First-principles data

compound, space group, system, theory, remark, E_vac − E_CBM [eV]
(010) Ba3Cu2O5 surface, "Immm, No. 71", slab thickness = 6.1 Å, HSE12s+SOC, doubtful: this k-mesh is coarse for a metal, 2.8
BiSbSe3, -, two-dimensional crystal, PBEsol+D3, -, 4.9
(101) Cs2IrCl4Br2 surface, "I4/mmm, No. 139", slab thickness = 11.9 Å, r²SCAN, -, 5.6
Pb3Se2Te, P2/m, "(110) surface, 7.6 Å film", LDA, -, 4.2
(100) Sr2MnTeO6 surface, "I4/m, No. 87", slab thickness = 5.6 Å, HISS, not the ground state, 3.9
ZrTi2Se6, C2/m, "sheet, 1 layer", HSE06+D3(BJ), -, 5.2
(11-20) ordered K0.5Na0.5HgBr3 surface, "R-3, No. 148", slab thickness = 10.7 Å, EV93, -, 3.7
(100) Y2Sc2AlN5 surface, "C2/m, No. 12", slab thickness = 18.8 Å, LDA, -, 3.1
BaAu2GeTe4, I222, "(010) surface, 11.9 Å film", HSE, -, 4.4
(11-20) AcCuF6 surface, "R-3m, No. 166", slab thickness = 3.6 Å, vdW-DF2, -, 7.8
(100) Ba2SrFeO6 surface, "I4/m, No. 87", slab thickness = 5.9 Å, GGA-PBEsol, -, 3.9
(010) ordered Ga0.6Al0.4As0.8Sb0.2 surface, "Cm, No. 8", slab thickness = 6.1 Å, HSE, -, 4.7
NiSeO3, Pnma, "(100) surface, 8.8 Å film", HISS, not the ground state, 3.8
SrGe2I6, -, "neutral I vacancy (next to 1 Ge and 2 Sr) in a sheet, 27-atom cell", GGA-PBEsol, doubtful, 4.0
(10-10) Ga2AlAs3 surface, "P31m, No. 157", slab thickness = 18.0 Å, r²SCAN, -, 3.8
ordered Sb2S0.5Se0.5Te2, -, "neutral tellurium vacancy (V_Te) (site 1 of 4) in a sheet, supercell size: 20 atoms", revTPSS, doubtful, 4.3
GaAlS3, -, "neutral S vacancy (next to 2 Al and 1 Ga) in a sheet, 20-atom cell", HSE12s, doubtful, 3.9
(100) ordered In0.8Al0.2P0.4Sb0.6 surface, "C2, No. 5", slab thickness = 19.5 Å, PBEsol+D3, -, 3.3
(11-20) InAl4N2P3 surface, "R3m, No. 160", slab thickness = 3.6 Å, LDA, -, 3.9
(100) CsRb2MgBr5 surface, "Immm, No. 71", slab thickness = 5.2 Å, GGA-PBEsol, -, 1.6
(100) PbTi2O5 surface, "Pmmn, No. 59", slab thickness = 5.6 Å, r²SCAN, -, 2.6
HfVO4, C2/m, "(100) surface, 6.0 Å film", HSE, -, 3.7
NaP, -, "film, in (001) orientation,, thickness ~10 Å, Cs replacing the outermost Na atoms", HSEsol, -, 0.8
(110) CaHe2ZrF6 surface, "Fm-3m, No. 225", slab thickness = 6.0 Å, HSE, -, 1.8
(010) ordered Ga1.5Al0.5Se0.5Te2.5 surface, "Cm, No. 8", slab thickness = 4.1 Å, r²SCAN, -, 3.9
Sc2CF2, -, two-dimensional crystal, GGA-PBEsol, -, 4.0
In2Ga2P3As, Cm, "(010) surface, 6.0 Å film", GGA-PBEsol, -, 4.5
HfSn2S3Se3, -, sheet, HISS, -, 5.3
KGeTe3, P-1, "(001) surface, 6.5 Å film", N12, -, 3.1
(010) K2HgTe2 surface, "C2/m, No. 12", slab thickness = 10.6 Å, SG4, -, 2.8
La2CoAlO6, R-3, "(11-20) surface, 10.7 Å film", HISS, -, 3.4
(110) NaLi2AsO4 surface, "Pmn21, No. 31", slab thickness = 8.4 Å, r²SCAN, -, 1.0